Computed values

## Sn2Te5 in C2/m
HSE results
calculated direct band gap: 0.95 eV
calculated band-gap energy (incl. SOC): 0.68 eV